non-crystalline SiO2 with 4.1 surface OH groups per square nanometer, reaction O-H* + Mo(NtBu)2(NMe2)2 → O-Mo(NtBu)2(NMe2)* + HNMe2 (Mo(NtBu)2(NMe2)2 = bis(tert-butylimido)bis(dimethylamido)molybdenum) at a full inhibitor layer of acetic acid (bound by AcOH + OH* → C2H3O2* + H2O; 3.4 per nm²), 1.45 nm² cell, gas at 10 Pa
functional: transition-state theory on ωB97M-V//r2SCAN+rVV10
remark: not checked against measurements; an unconfirmed saddle; one patch of a glass that a learned potential made; the separated products may be too high; the slab has a lower form; with estimated vibrations
log10 of the net rate per site in s⁻¹, ignoring competing reactions (150 °C): -1.5
log10 of the net rate per site in s⁻¹, ignoring competing reactions (250 °C): -2.4
log10 of the net rate per site in s⁻¹, ignoring competing reactions (350 °C): -3.0